DFT results

DFT (r2SCAN) gives YCoP in I41md a small-sphere absorption in water over the 400–700 nm range of 28 μm²/μm³ and a small-sphere absorption in water over the 700–1350 nm range of 5.3 μm²/μm³.
DFT (r2SCAN) gives ErH3 in P-3c1 a small-sphere absorption in water over the 400–700 nm range of 3.4 μm²/μm³ and a small-sphere absorption in water over the 700–1350 nm range of 0.01 μm²/μm³.
DFT (r2SCAN) gives Sr$_{2}$RhPt$_{3}$In$_{4}$ in No. 115 a small-sphere absorption in water over the 400–700 nm range of 27 μm²/μm³ and a small-sphere absorption in water over the 700–1350 nm range of 5.1 μm²/μm³.
DFT (r2SCAN) predicts that PtAg$_{2}$Au$_{6}$ in No. 12 has a small-sphere absorption in water over the 400–700 nm range of 26 μm²/μm³ and a small-sphere absorption in water over the 700–1350 nm range of 4.1 μm²/μm³.
DFT (r2SCAN) gives Y2Ni2Si2C in C2/m a small-sphere absorption in water over the 400–700 nm range of 17 μm²/μm³ and a small-sphere absorption in water over the 700–1350 nm range of 8.6 μm²/μm³.
DFT (r2SCAN) predicts that Mg$_{2}$Pt$_{3}$In in No. 65 has a small-sphere absorption in water over the 400–700 nm range of 20 μm²/μm³ and a small-sphere absorption in water over the 700–1350 nm range of 4.9 μm²/μm³.
DFT (r2SCAN) predicts that Mg$_{14}$NiSn in No. 38 has a small-sphere absorption in water over the 400–700 nm range of 6.9 μm²/μm³ and a small-sphere absorption in water over the 700–1350 nm range of 1.8 μm²/μm³.
DFT (r2SCAN) predicts that Ca$_{2}$GeN in No. 63 has a small-sphere absorption in water over the 400–700 nm range of 25 μm²/μm³ and a small-sphere absorption in water over the 700–1350 nm range of 5.3 μm²/μm³.